Calculated properties

| compound | space group | system | functional | result |
|---|---|---|---|---|
| Bi2Te2Se | P21/m, #11 | n-type carriers | HSE06 + SOC | highest power factor over relaxation time (300 K) 22 ×10¹⁰ W/(m K² s); highest power factor over relaxation time (600 K) 44 ×10¹⁰ W/(m K² s); highest power factor over relaxation time (900 K) 59 ×10¹⁰ W/(m K² s) |
| La3InO6 | Cmc21 | at 600 K | r2SCAN | lattice thermal conductivity (a) 1.7 W/(m K); lattice thermal conductivity (b) 1.6 W/(m K); lattice thermal conductivity (c) 2.1 W/(m K) |
| ScInIrO6 | P-31c | - | r2SCAN | mean phonon frequency (Sc) 264 cm-1; mean phonon frequency (In) 153 cm-1; mean phonon frequency (Ir) 201 cm-1; mean phonon frequency (O) 450 cm-1 |
| ErAgTe2 | P-421m, #113 | - | r2SCAN+rVV10 | mean phonon frequency (Ag) 70 cm-1; mean phonon frequency (Er) 91 cm-1; mean phonon frequency (Te) 107 cm-1 |
| InSiSe3 | P-31m, #162 | n-type carriers | r2SCAN + SOC | highest power factor over relaxation time (300 K) 6.7 ×10¹⁰ W/(m K² s); highest power factor over relaxation time (600 K) 22 ×10¹⁰ W/(m K² s); highest power factor over relaxation time (900 K) 38 ×10¹⁰ W/(m K² s) |
| Mg2ZnTeO6 | R3, #146 | n-type carriers | r2SCAN + SOC | Seebeck coefficient at 600 K (doping 1e+18 per cm³) -461 μV/K; Seebeck coefficient at 600 K (doping 1e+19 per cm³) -267 μV/K; Seebeck coefficient at 600 K (doping 1e+20 per cm³) -103 μV/K |
| ordered AgTe0.5S1.5 | Cc, #9 | n-type carriers | HSE06 + SOC | Seebeck coefficient at 900 K (doping 1e+18 per cm³) -702 μV/K; Seebeck coefficient at 900 K (doping 1e+19 per cm³) -504 μV/K; Seebeck coefficient at 900 K (doping 1e+20 per cm³) -307 μV/K; Seebeck coefficient at 900 K (doping 1e+21 per cm³) -123 μV/K |
| MgSnAsP | Cc | - | r2SCAN+rVV10 | isochoric specific heat at 298 K 0.364 J/(g K) |